Computed values

| formula | system | method | remark | result |
|---|---|---|---|---|
| low-cristobalite SiO$_{2}$ (101) facet terminated by single silanols at 4.9/nm² | Cl atom (in Cl3HOTa; bonded to Ta; Cl-Ta 2.38 Å; one of 2 alike) of the adsorbed product of the step O-TaCl4* + H2O → O-TaCl3(OH)* + HCl (earlier: TaCl5 binds at O-H and loses Cl as HCl), θ = 0.61 nm⁻² | HSE06 ΔSCF on r2SCAN+rVV10 geometries | not checked against measurements; the product may have lower forms | E$_{B}$(Cl 2p3/2) minus mean E$_{B}$ of the 5 Cl bonded to Ta in gaseous TaCl$_{5}$ -1.19 eV |
| bare (001) surface of monoclinic HfO$_{2}$ | Cl atom (bonded to Hf, and to 2 Hf of the surface) of intact adsorbed HfCl4, θ = 0.95 nm⁻² | HSE06 ΔSCF on r2SCAN+rVV10 geometries | not checked against measurements; the surface is metastable, as it has a lower form; partly dissociated, with a bond stretched by over 18%; a bond of the surface opens | Cl 2p3/2 XPS chemical shift referenced to the Cl atom bonded to Hf in the free HfCl$_{4}$ molecule -1.11 eV |